DFT results

amorphous SiO2 surface bearing 4.1 OH groups per nm², reaction O-H* + O-SiHCl2* → (O)2SiHCl* + HCl (later ligand exchange; following O-H* + SiHCl3 → O-SiHCl2* + HCl; the grafted Si is bonded to one O of the surface), lateral cell area of 1.45 nm² / ωB97M-V//r2SCAN+rVV10 with a CCSD(T) cluster correction (remark: r2SCAN+rVV10 missed its lab check on barriers; one patch of a glass that a learned potential made) / E_act: 1.17 eV / reverse activation barrier measured from the adsorbed final state: 1.28 eV / ΔE‡_overall, largest rise from any state to a subsequent one, desorption step included: 1.22 eV
SiHI3 adsorbed on Si-terminated Mo5Si3(110) / detailed balance with unit sticking on r2SCAN+rVV10//rev-vdW-DF2 (remark: the same calculation in rev-vdW-DF2 missed its lab check on binding energies) / log10(kd/s⁻¹) for desorption at 200 °C: 8.3 / log10(kd/s⁻¹) for desorption at 300 °C: 9.8 / log10(kd/s⁻¹) for desorption at 400 °C: 10.8
isolated neutral P–Ar atom pair, spin-polarized (unrestricted), lowest state found / scalar-relativistic r2SCAN / ⟨S^2⟩ at 2.8 Å separation: 3.75 / ⟨S^2⟩ at 3 Å separation: 3.75 / ⟨S^2⟩ at 3.25 Å separation: 3.75 / ⟨S^2⟩ at 3.5 Å separation: 3.75
monoclinic hafnium dioxide, interstitial nitrogen, total magnetic moment 1 μB for q = -2 and 0 μB for q = -3 / r2SCAN + one-dimensional multiphonon theory with HSE06 coupling (remark: one charge is never the lowest (negative U); the same atoms are lower as another defect; the carrier changes its orbital on the way; depends on where the coupling is taken; such values missed their lab check badly, and real capture can be far faster) / direct non-radiative multiphonon capture cross-section for electrons at 300 K, defect initially in charge state -2: 5.4e-23 cm²